Computed values

NaAg3Br3I (space group P4/mmm) by vdW-DF-cx (remark: doubtful: the cell and its end members may not have kept one structure) → ΔH_mix relative to Na4Br3I (Pm-3m) and Ag4Br3I (Pm-3m) 15.22 meV/atom
AgNa3Br3I (space group Pm-3m, no. 221) by vdW-DF-cx (remark: doubtful: the cell and its end members may not have kept one structure) → ΔH_mix relative to Na4Br3I (Pm-3m) and Ag4Br3I (Pm-3m) 31.91 meV/atom